{"compound": "tetragonal MgF2(101) grown on face-centered cubic Rh(111)", "method": "r2SCAN+rVV10", "remark": "an idealized interface; this method failed its lab check", "inverse interfacial capacitance density in the optical limit [m²/F]": 0.4, "clamped-ion equivalent oxide thickness change ΔEOT [Å]": 0.1}
{"compound": "tetragonal MgF2(100) grown on body-centered cubic Nb(100)", "method": "r2SCAN+rVV10", "remark": "an idealized interface; this method failed its lab check", "inverse interfacial capacitance density in the optical limit [m²/F]": -2.1, "clamped-ion equivalent oxide thickness change ΔEOT [Å]": -0.7}
{"compound": "Fd-3m C(111) on Im-3m W(111)", "method": "r2SCAN+rVV10", "remark": "an idealized interface; this method failed its lab check", "inverse interfacial capacitance density in the optical limit [m²/F]": -4.9, "clamped-ion equivalent oxide thickness change ΔEOT [Å]": -1.7}
{"compound": "cubic CaF2(110) grown on cubic ZrN(100)", "method": "r2SCAN+rVV10", "remark": "carriers leaked into the film; an idealized interface; this method failed its lab check", "inverse interfacial capacitance density in the optical limit [m²/F]": 3.5, "clamped-ion equivalent oxide thickness change ΔEOT [Å]": 1.2}
{"compound": "trigonal Si3N4(10-10) grown on cubic Fe(110)", "method": "r2SCAN+rVV10", "remark": "an idealized interface; this method failed its lab check", "inverse interfacial capacitance density in the optical limit [m²/F]": -1.8, "clamped-ion equivalent oxide thickness change ΔEOT [Å]": -0.6}
{"compound": "tetragonal LaOCl(001) grown on tetragonal WSi2(101)", "method": "r2SCAN+rVV10", "remark": "an idealized interface; this method failed its lab check", "inverse interfacial capacitance density in the optical limit [m²/F]": 6.6, "clamped-ion equivalent oxide thickness change ΔEOT [Å]": 2.3}
{"compound": "trigonal Mg(OH)2(0001) grown on cubic Fe(110)", "method": "r2SCAN+rVV10", "remark": "an idealized interface; this method failed its lab check", "inverse interfacial capacitance density in the optical limit [m²/F]": 0.9, "clamped-ion equivalent oxide thickness change ΔEOT [Å]": 0.3}
{"compound": "hexagonal BeO(11-20) grown on cubic ZrN(100)", "method": "r2SCAN+rVV10", "remark": "an idealized interface; this method failed its lab check", "inverse interfacial capacitance density in the optical limit [m²/F]": 2.6, "clamped-ion equivalent oxide thickness change ΔEOT [Å]": 0.9}
{"compound": "P31c Si3N4(10-10) on P63/mmc Co(10-11), which rearranged", "method": "r2SCAN+rVV10", "remark": "an idealized interface; this method failed its lab check", "inverse interfacial capacitance density in the optical limit [m²/F]": -2.1, "clamped-ion equivalent oxide thickness change ΔEOT [Å]": -0.7}
{"compound": "trigonal SiO2(10-10) grown on α-Al(111)", "method": "r2SCAN+rVV10", "remark": "an idealized interface; this method failed its lab check", "inverse interfacial capacitance density in the optical limit [m²/F]": -1.5, "clamped-ion equivalent oxide thickness change ΔEOT [Å]": -0.5}
{"compound": "C-type Lu2O3(110) grown on cubic NiAl(110)", "method": "r2SCAN+rVV10", "remark": "an idealized interface; this method failed its lab check", "inverse interfacial capacitance density in the optical limit [m²/F]": 0.5, "clamped-ion equivalent oxide thickness change ΔEOT [Å]": 0.2}
{"compound": "cubic BN(110) grown on CaF2-type NiSi2(110)", "method": "r2SCAN+rVV10", "remark": "an idealized interface; this method failed its lab check", "inverse interfacial capacitance density in the optical limit [m²/F]": -1.5, "clamped-ion equivalent oxide thickness change ΔEOT [Å]": -0.5}